Computed values

1. Rb₂CuPu₃O₁₂ [P-1, #2]: r2SCAN shifted to the HSE06 gap principal refractive index at 589 nm (axis inclined 43° to c) 2.16, refractive index at 589 nm in a direction 28° from the b axis 2.33, n (λ = 589 nm, E at 3° to a) 2.51
2. CsCr₂Cl₆ [P-31m, #162]: r2SCAN+U+rVV10 shifted to the HSE06 gap ordinary-ray index of refraction at a wavelength of 589 nm 1.78, c-axis refractive index at 589 nm 1.83
3. CoSc7Cl12 [R-3]: r2SCAN shifted to the HSE06 gap ordinary-ray index of refraction at a wavelength of 589 nm 1.94, c-axis refractive index at 589 nm 2.05
4. RbTlOsCl₆ [C2, #5]: r2SCAN+rVV10 shifted to the HSE06 gap refractive index at 589 nm for light polarized nearly perpendicular to the ab plane 1.88, n (λ = 589 nm, E at 9° to a) 2.03, real part of the refractive index for E ∥ b at 589 nm 2.13
5. Bi(TeO₃)F [P2₁/m, #11]: r2SCAN shifted to the HSE06 gap with spin–orbit coupling refractive index along the a axis at 589 nm 1.88, c-axis refractive index at 589 nm 2.06, real part of the refractive index for E ∥ b at 589 nm 2.10
6. SrScInBr₆ [P-31c, #163]: r2SCAN+rVV10 shifted to the HSE06 gap ordinary-ray index of refraction at a wavelength of 589 nm 2.03, c-axis refractive index at 589 nm 2.02
7. BaAu₂SnSeS₃ [P1, #1]: r2SCAN+rVV10 shifted to the HSE06 gap principal refractive index at 589 nm (axis inclined 51° to c) 2.71, refractive index at 589 nm in a direction 40° from the b axis 2.91, n (λ = 589 nm, E at 45° to a) 2.97
8. Rb₂ScF₅ [C2/m, #12]: r2SCAN shifted to the HSE06 gap principal refractive index at 589 nm (axis inclined 48° to c) 1.46, real part of the refractive index for E ∥ b at 589 nm 1.46, n (λ = 589 nm, E at 19° to a) 1.47
9. PSeS₃ [P2₁/c, #14]: r2SCAN+rVV10 shifted to the HSE06 gap n (λ = 589 nm, E at 4° to a) 2.45, real part of the refractive index for E ∥ b at 589 nm 2.49, refractive index at 589 nm for light polarized nearly perpendicular to the ab plane 2.89
10. NpBr₂F [R3m, #160]: r2SCAN+rVV10 shifted to the HSE06 gap ordinary-ray index of refraction at a wavelength of 589 nm 1.97, c-axis refractive index at 589 nm 1.95
11. Rb₂SrZrSe₄ [P2/m, #10]: r2SCAN+rVV10 shifted to the HSE06 gap principal refractive index at 589 nm (axis inclined 42° to c) 2.46, real part of the refractive index for E ∥ b at 589 nm 2.74, n (λ = 589 nm, E at 26° to a) 2.81
12. Ca₆AsP₂I₃ [C2/m, #12]: r2SCAN+rVV10 shifted to the HSE06 gap refractive index n for 589 nm light polarised normal to (001) 2.55, real part of the refractive index for E ∥ b at 589 nm 2.60, refractive index along the a axis at 589 nm 2.60
13. LaInPO [R-3m, #166]: r2SCAN shifted to the HSE06 gap ordinary-ray index of refraction at a wavelength of 589 nm 3.11, c-axis refractive index at 589 nm 3.46
14. FrTbTe₂ [R-3m, #166]: r2SCAN+rVV10 shifted to the HSE06 gap ordinary-ray index of refraction at a wavelength of 589 nm 2.87, c-axis refractive index at 589 nm 2.73
15. FrGd₂F₇ [Cmmm, #65]: r2SCAN shifted to the HSE06 gap refractive index along the a axis at 589 nm 1.51, real part of the refractive index for E ∥ b at 589 nm 1.51, c-axis refractive index at 589 nm 1.50
16. Cs3Zr2P5S18 [Cc]: r2SCAN+rVV10 shifted to the HSE06 gap refractive index at 589 nm normal to the bc plane 2.25, real part of the refractive index for E ∥ b at 589 nm 2.26, c-axis refractive index at 589 nm 2.40
17. Zn₂Pt₃O₈ [C2/m, #12]: r2SCAN shifted to the HSE06 gap n (λ = 589 nm, E at 5° to a) 2.38, real part of the refractive index for E ∥ b at 589 nm 2.58, refractive index at 589 nm for light polarized nearly perpendicular to the ab plane 2.67
18. YbPuO₄ [R-3m, #166]: r2SCAN shifted to the HSE06 gap ordinary-ray index of refraction at a wavelength of 589 nm 2.34, c-axis refractive index at 589 nm 2.54
19. NpHIBr [R3m, #160]: r2SCAN+rVV10 shifted to the HSE06 gap ordinary-ray index of refraction at a wavelength of 589 nm 2.25, c-axis refractive index at 589 nm 2.19
20. RbVP₂O₇ [P2₁/c, #14]: r2SCAN+U shifted to the HSE06 gap n (λ = 589 nm, E at 11° to a) 1.64, real part of the refractive index for E ∥ b at 589 nm 1.68, principal refractive index at 589 nm (axis inclined 27° to c) 1.69
21. orthorhombic LaFeO₃: r2SCAN+U shifted to the HSE06 gap refractive index along the a axis at 589 nm 2.32, real part of the refractive index for E ∥ b at 589 nm 2.31, c-axis refractive index at 589 nm 2.34
22. CsCrNpS₄ [P-1, #2]: r2SCAN+rVV10 shifted to the HSE06 gap n (λ = 589 nm, E at 17° to a) 1.62, refractive index at 589 nm in a direction 17° from the b axis 2.39, principal refractive index at 589 nm (axis inclined 6° to c) 2.44
23. pyroxene-type BiGaO₃: r2SCAN shifted to the HSE06 gap refractive index along the a axis at 589 nm 2.26, real part of the refractive index for E ∥ b at 589 nm 2.22, c-axis refractive index at 589 nm 2.16
24. KHCO₂ [Cmcm, #63]: r2SCAN shifted to the HSE06 gap refractive index along the a axis at 589 nm 1.64, real part of the refractive index for E ∥ b at 589 nm 1.49, c-axis refractive index at 589 nm 1.41
25. NaAgP₂O₆ [C2/c, #15]: r2SCAN shifted to the HSE06 gap principal refractive index at 589 nm (axis inclined 12° to c) 1.65, real part of the refractive index for E ∥ b at 589 nm 1.67, n (λ = 589 nm, E at 18° to a) 1.68
26. CsK₂OsO₄ [I-4m2, #119]: r2SCAN shifted to the HSE06 gap ordinary-ray index of refraction at a wavelength of 589 nm 2.10, c-axis refractive index at 589 nm 1.73
27. CuCdPu₂O₈ [Cmmm, #65]: r2SCAN shifted to the HSE06 gap refractive index along the a axis at 589 nm 2.79, real part of the refractive index for E ∥ b at 589 nm 2.41, c-axis refractive index at 589 nm 3.67
28. NdMoO₄Cl [Pbam, #55]: r2SCAN shifted to the HSE06 gap refractive index along the a axis at 589 nm 2.01, real part of the refractive index for E ∥ b at 589 nm 2.01, c-axis refractive index at 589 nm 1.88
29. BaRh(BO₃)₂ [R-3, #148]: r2SCAN shifted to the HSE06 gap ordinary-ray index of refraction at a wavelength of 589 nm 2.40, c-axis refractive index at 589 nm 1.79
30. Na₆Sn₂S₇ [C2/c, #15]: r2SCAN shifted to the HSE06 gap principal refractive index at 589 nm (axis inclined 44° to c) 2.09, real part of the refractive index for E ∥ b at 589 nm 2.15, n (λ = 589 nm, E at 28° to a) 2.16
31. Ca₃MnN₃ [P6₃/m, #176]: r2SCAN shifted to the HSE06 gap ordinary-ray index of refraction at a wavelength of 589 nm 2.71, c-axis refractive index at 589 nm 2.90
32. BaReN₃ [C2/c, #15]: r2SCAN shifted to the HSE06 gap n (λ = 589 nm, E at 22° to a) 2.54, real part of the refractive index for E ∥ b at 589 nm 2.57, principal refractive index at 589 nm (axis inclined 34° to c) 2.75